Simulation summary

Crystal & Symmetry & System & Method & Remark & Result \\
\hline
trigonal Ga2Al2N3P & P3m1 & +0.8% uniaxial deformation along [1-100] & PBEsol & doubtful & λ 0.161; electron mean free path (EMFP) at 300 K 39.16 nm \\
tetragonal Hg3SeTe2 & I-4m2 & -2.25% uniaxial deformation along [100] & r2SCAN & - & length of lattice vector c 19.49 Å; ρ_calc 7.789 g cm⁻³; average nearest-neighbor distance 2.766 Å; shortest center-to-vertex distance in the Te coordination polyhedron 2.824 Å; maximum distance from Te to its first-shell neighbors 2.828 Å; mean strain normal to the load axis 0.810 % \\
orthorhombic V2MoO8 & Cmm2 & -2.25% uniaxial deformation along [010] & PBEsol & - & strain energy 4.582 meV atom⁻¹; σ (uniaxial, tension positive) -4.712 GPa \\
tetragonal W2Ni & I4/mcm & - & MACE-MPA-0 (machine-learned potential) & - & volume per atom 14 Å3/atom \\